DFT results

CHGNet 0.3.0 (machine-learned potential) gives Rb2Cu2Cl3Br3 in #8 (-1% [100] uniaxial strain) a volume of 28 Å³ per atom.
PET-OMat-S (machine-learned potential) predicts that Hf4ZrC5 in #166 (+1% isotropic strain within the (0001) plane) has a volume of 13 Å³ per atom.